Calculated properties

Calculations on the point defect S_O in MgO (overall spin moment 0 μB when the defect charge is +4, 1 μB when it is +3) with DD-r2SCAN (remark: one charge is never the lowest (negative U); an unsure charge correction) yield a transition level above valence band (+4/+3) of 2.33 eV and a transition level below conduction band (+4/+3) of 6.29 eV. With DFT (r2SCAN), we obtain for an extra Ga atom in amorphous SiOₓ with x = 1.5 (energetically preferred site of each cell, arithmetic mean over cells) (remark: not checked against measurements; the glass is a bond-switching model; a charge between them is left out, as it didn't stay on the guest; inside a band) a transition level above valence band (+3/+1) of -0.97 eV. With hybrid DFT (HSE06), we obtain for the point defect F_i in monoclinic B4C (Cm) (remark: a lower state may be missing; the host's gap may be too narrow; this method missed its lab check) a transition level above valence band (+1/-1) of 2.89 eV and a transition level below conduction band (+1/-1) of 0.91 eV. Calculations on I on S's site in free-standing monolayer 2H-MoS2 with hybrid DFT (HSE06) (remark: such values missed their lab check) yield a transition level above valence band (+1/0) of 1.32 eV, a transition level below conduction band (+1/0) of 0.90 eV and a transition level relative to the vacuum level (+1/0) of -5.06 eV.